Computed values

At the r²SCAN level, CaSc2Mg (P4mm) shows a width of hyperbolic range of 0.00 eV and a mean interband ε2 from 800 to 2500 nm of 33.